Simulation summary

Within PBEsol, In4BSb5 [R-3m] is found to have a formation energy of 0.26 eV per atom.
Within r2SCAN, CaPt2GaSi [P4/nmm] is found to have a formation energy of -1.01 eV per atom.
Pb2AgPdCa [I-4m2] was studied in PBEsol, where its formation energy equals -0.22 eV per atom.
Within rMS-RPBEl, Mn6FeGaN2 [Fm-3m] (remark: doubtful: it includes the strain energy of another functional's geometry) is found to have a formation energy of 0.02 eV per atom.